Calculated properties

[r2SCAN+U] Tc2Mo2Li3NaO12 in Pn-3, cubic: formation energy from the elements = -2.01 eV/atom
[r2SCAN] Ni3BaSe4 in Pc, monoclinic: average volume per atom = 21.3 Å³ per atom
[r2SCAN] Al3CuO6 in Pna21, orthorhombic: density = 4.34 g/cm3, ΔE vs. competing phases = 63 meV/atom, energy of cohesion = 5.75 eV/atom
[r2SCAN+U] MnInO5B in P-1, triclinic: average volume per atom = 10.1 Å³ per atom